Computed values

A (111)-oriented surface of fluorite-type cobalt disilicide (space group Fm-3m, no. 225) (thickness t = 12.4 Å) was studied in PET-OMat-S (machine-learned potential), where its E_surf equals 1.28 J m⁻².
Within PET-MAD-S 1.6 (machine-learned potential), a neutral N vacancy (next to 6 Ti) in Ti2NbMoN4 (space group P3m1) (32-atom cell, from the pure elements) is found to have an E_f of 4.16 eV.
tetragonal intermetallic VAu4 (space group I4/m, no. 87) was studied in rSCAN, where its computed energy band gap equals 0.00 eV.
cubic intermetallic Pt3Au (space group Pm-3m, no. 221) was studied in EAM (force field), where its mixing enthalpy (reference states: Pt and Au, both in space group Fm-3m) equals 65.53 meV per atom.